First-principles data

crystal  symmetry  method  remark  enthalpy of mixing ΔH_mix from the Pm-3m end members Cr3IrN and Fe3IrN [meV/atom]
Cr5FeIr2N2  I4/mmm  PET-OMat-S (machine-learned potential)  doubtful: the cell and its end members may not have kept one structure  0.326